[harmonic transition-state theory on rev-vdW-DF2] reaction Zr(CH3)2Cp2* → Zr(CH3)2(Cp)* + (Cp)* on Si-terminated ZrSi2(021) (axes c < a < b) (remark: this method missed its lab check on barriers; the path may rise further; only an estimate, as no saddle converged): log10 of the forward rate constant in s⁻¹ (200 °C) = -8.9, log10 of the forward rate constant in s⁻¹ (300 °C) = -5.2, log10 of the forward rate constant in s⁻¹ (400 °C) = -2.6, log10 of the backward rate constant in s⁻¹ (300 °C, per site at unit coverages) = -9.0, log10 of the reaction probability per collision from the gas (300 °C) = -13.5
[harmonic transition-state theory on r²SCAN+rVV10//rev-vdW-DF2] reaction Rh(EtCp)(CO)2* + H* → Rh(CO)2* + EtCpH* on Rh(111), EtCpH: 1-ethylcyclopentadiene (remark: the same calculation in rev-vdW-DF2 missed its lab check on barriers; a ligand is bound by another atom than usual; the path may rise further; only an estimate, as no saddle converged; the slab's lower magnetic state isn't used): log10 of the backward rate constant in s⁻¹ (300 °C, per site at unit coverages) = 2.4
[HISS] 2H-AlN, V(N)–Zn(Al) pair, net spin 0 μB at charge +2 and 1 μB at charge +1 (remark: such values missed their lab check): relaxation energy (charge +2, from the geometry of charge +1) = 1.25 eV, Huang Rhys factor (charge +2, from the geometry of charge +1) = 33, effective phonon energy (charge +2, along the +2/+1 configuration coordinate) = 33 meV, relaxation energy (charge +1, from the geometry of charge +2) = 1.29 eV, Huang Rhys factor (charge +1, from the geometry of charge +2) = 33, effective phonon energy (charge +1, along the +2/+1 configuration coordinate) = 35 meV
[HISS] β-Ga2O3 (C2/m), Se on O's site, on the O site with 4 Ga neighbours at a mean 2.01 Å, net spin 1 μB at charge +5 and 0 μB at charge +4 (remark: it has rearranged away from the named sites; one charge is never the lowest (negative U); an unsure charge correction; the host also self-traps holes; such barriers missed their lab check, and real ones can be far lower): classical capture barrier from the configuration-coordinate curves (hole capture at charge +4) = 0.02 eV, Marcus capture barrier (hole capture at charge +4) = 0.03 eV
[r²SCAN ΔSCF] 2H-WS2 (P63/mmc, #194), Ta(W)–N(S) pair, 2H polytype, at the measured lattice, charge 0, atom: W with 1 N at 2.00 Å and 5 S at 2.40 to 2.43 Å, 2.0 Å from the defect (remark: such values missed their lab check, which had only other elements): core-level W 4f binding-energy shift (relative to the perfect crystal) = -0.16 eV, initial-state part of the W 4f shift (relative to the perfect crystal) = -0.12 eV, final-state (screening) part of the W 4f shift (relative to the perfect crystal) = -0.04 eV
[LDA on r²SCAN+rVV10 geometries] unsupported (010) nanosheet comprising 6 cationic layers of orthorhombic Pca21-Hf0.5Zr0.5O2, polar axis c, Hf and Zr in alternate planes, with 1 NH3 taken up on each face per 27 Å² cell (remark: not checked against measurements; the bare film is only metastable): energy change from the bare film (per NH3 taken up, negative if favorable) = -1.898 eV
[rev-vdW-DF2] atomic O on the Si-terminated hexagonal MoSi2(10-11) surface, the most weakly bound atom of an adsorbed layer of 9.8 O atoms/nm² (7 per cell), with the others left on the surface, most stable site (remark: the layer reconstructs the surface, and other reconstructions may be lower): largest displacement of a host atom (in the cell, from all its O atoms together) = 1.52 Å, strain energy of the host lattice (in the cell, from all its O atoms together) = 4.29 eV
[r²SCAN with half a core hole] amorphous phase of In-Ga-Zn-O with 1:3:2 cation stoichiometry, O atom (of a hydroxyl; neighbours Ga at 1.88 Å (which has 5 O), In at 2.59 Å (6 O); H at 0.968 Å; 0.97 Å from the defect) at interstitial H (charge +1; as a hydroxyl; nearest metals Ga at 2.4 Å, Zn at 2.6 Å, In at 3.0 Å, Ga at 3.1 Å and Zn at 3.3 Å), 1 eV broadening, energy scale calibrated to ZnO's measured peak (remark: such values missed their lab check; a learned potential made the glass): onset of the O K-edge absorption (where the cross-section reaches 0.25 Mb) = 533.41 eV, centroid of the O K-edge absorption (over 528 to 548 eV) = 539.71 eV, peak energy of the O K-edge absorption (1st of 2 peaks) = 536.6 eV, peak energy of the O K-edge absorption (2nd of 2 peaks) = 538.3 eV
[RPBE-D3//r²SCAN+rVV10] MeOH adsorbed on fluorinated α-Al2O3(1-102), with 8.2 terminal F and 8.2 bridging F per nm², coverage 0.82 per nm², intact (remark: not checked against measurements; the surface is metastable, as it has a lower form; a bond of the surface opens): adsorption energy (negative if bound) = -1.82 eV
[DFT-r2SCAN] amorphous phase of In-Ga-Zn-O with 2:1:3 cation stoichiometry, O atom (bonded to 1 In, 1 Ga and 2 Zn; 3.63 Å from the defect) at an O vacancy (charge 0; the missing O was bonded to 1 In and 3 Zn; nearest metals In at 1.4 Å, Zn at 1.9 Å, Zn at 2.0 Å, Zn at 2.2 Å and Zn at 3.2 Å) (remark: not checked against measurements; a learned potential made the glass; with the core hole its sign may differ): initial-state O 1s binding-energy shift (relative to its element's mean in the defect-free film) = 0.19 eV, initial-state O 1s binding-energy shift (relative to the same atom without the defect) = 0.08 eV
[r²SCAN+rVV10] α-cristobalite SiO2(101) surface with 4.9 single silanol groups/nm², reaction Zr-O-H* + SiH3(NiPr2) → Zr-O-SiH3* + HNiPr2 (next cycle's ligand exchange; following O-H* + ZrCl4 → O-ZrCl3* + HCl and then O-ZrCl3* + H2O → O-ZrCl2(OH)* + HCl and then O-ZrCl2(OH)* + H2O → O-ZrCl(OH)2* + HCl and then O-ZrCl(OH)2* + H2O → O-Zr(OH)3* + HCl; the grafted Zr is bonded to one O and one OH of the surface), 1.63 nm² cell: highest occupied level of the slab (before the step, relative to vacuum) = -7.67 eV, lowest unoccupied level of the slab (before the step, relative to vacuum) = -1.26 eV, highest occupied level of the slab (after the step, with any gaseous product gone, relative to vacuum) = -7.50 eV, lowest unoccupied level of the slab (after the step, with any gaseous product gone, relative to vacuum) = -1.40 eV
[DFT-PBEsol] Al_3 on β-Si3N4(10-10) (4.5 NH2 nm⁻² and 4.5 NH nm⁻²), unreacted with the surface (remark: the same calculation in r2SCAN+rVV10 missed its lab check; an atom lies within the surface; the flat form isn't level): energy of the heaped or upright form less the flat-lying form = 0.09 eV
[HSE06 on r²SCAN+rVV10 geometries] polar orthorhombic (Pca21) Hf0.25Zr0.75O2 with Al on 6.25% of the cation sites and compensating vacancies on 1.56% of the O sites, stress-free, one quasi-random Zr23Hf7Al2O63 cell, uniform polarization reversal with the polar and spacer layers swapping roles (remark: not checked against measurements): switching barrier = 31.2 meV per formula unit
[DD-PBE0 on HSE06 geometries] diamond (C), V(C)–Mg(C) pair, charge -2, spin 1, about D3d symmetry, nucleus: C with 3 C at 1.50 Å and 1 Mg at 2.07 Å, with the most spin, mean of 6 alike: isotropic ¹³C hyperfine coupling a = 45.4 MHz, axial ¹³C hyperfine coupling b (A∥ = a + 2b) = 14.3 MHz, net spin on the atom (in its Voronoi cell) = 0.247 electrons
[RPBE//rev-vdW-DF2] reaction Ti(N(CH3)2)2Cl2* → Ti(CH3NCH2)(N(CH3)2)Cl2* + H* on Si-terminated C54-TiSi2(111) precovered with 13.9 H per nm², 1.36 nm² cell (remark: the surface itself rearranges; may include a further rebuilding of the surface; the reactant is unbound in this method, so this means little): activation barrier from the adsorbed reactant = 1.55 eV
[DFT-r2SCAN] monoclinic HfO2 (P21/c), N on O's site next to N on O's site, on the O site with 3 Hf neighbours at a mean 2.08 Å and the O site with 3 Hf neighbours at a mean 2.08 Å, net spin 1 μB at charge +1 and 0 μB at charge 0 (remark: it has rearranged away from the named sites; one charge is never the lowest (negative U); such values missed their lab check): emission width at 0 K (electron capture at charge +1) = 0.42 eV
[PW6B95-D3(BJ) on a saddle from the learned potential OrbMol-v2] gas-phase ligand-exchange reaction RhF6 + Ga(CH3)3 → Rh(CH3)F5 + Ga(CH3)2F (remark: not checked against measurements; DFT didn't confirm this saddle): transition-state electronic energy relative to the separated reactants (quartet path, step 2 of 2) = -258.1 kJ/mol
[r²SCAN+rVV10] planar-constrained hexagonal h-ZnS with 41.7% of the cations replaced by Cd, stress-free, one quasi-random Zn28Cd20S48 cell: volume per cation site = 42.54 Å³, c/a ratio = 1.400
[optB88-vdW//rev-vdW-DF2] NH2NH on Ru(0001) with 1.3 hfac nm⁻² preadsorbed, 1.59 nm² cell, hfac: hexafluoroacetylacetonate (remark: the same calculation in rev-vdW-DF2 missed its lab check on clean surfaces; the clean surface's cell may differ in width): change in adsorption energy from the clean surface (positive if weaker) = -0.45 eV
[ωB97M-V/SMD//B3LYP-D4 with no outer waters] [Sn(H3SiO4)2(OH)2(H2O)2] in aqueous solution, octahedral, singlet, ligand bound by 2 O, protonated at O ×6; ligand, in any protonation state: silicate: HOMO energy = -10.904 eV, LUMO energy (may be a diffuse state) = 0.195 eV, continuum solvation energy = -235.6 kJ/mol, dipole moment = 18.88 D
[DFT-r2SCAN] zinc blende GaP (F-43m, #216), Te(P)–Mg(Ga) pair, charge 0, atom: Ga with 3 P at 2.33 to 2.34 Å and 1 Te at 2.61 Å, 2.6 Å from the defect: Bader charge of Ga (ground state) = 0.76 e, change in the Bader charge of Ga (from the perfect crystal) = -0.04 e
[DFT-HSE06] O_i point defect near the interface of a-HfO2 on a-SiO2, 5.3 Å into the amorphous HfO2 from interface 1, bonded to 2 O at charge +2, bonded to 3 Hf at charge -2 (remark: one site in one model; the defect moves or rebonds away from this site; not converged with the cell's size; this method missed its lab check; includes rebonding): mass-weighted displacement ΔQ between the charge states (0/-2) = 14.5 amu^½ Å
[RPBE//rev-vdW-DF2] the reaction Al(CH3CH(CH2)CH3)F2* → AlF2* + CH3CH(CH2)CH3* on Al/Ru-terminated RuAl(110) (remark: this method puts whole depositions too far uphill): reaction energy (each species adsorbed separately) = -0.14 eV
[PBEsol on r²SCAN geometries] AuAl2 (Fm-3m, #225), Ca diffusion by exchange with a vacancy, on Al's site, paired with a vacancy of Al (remark: not checked against measurements; may not be converged with the cell's size): solute-vacancy binding energy (positive if they attract) = 0.73 eV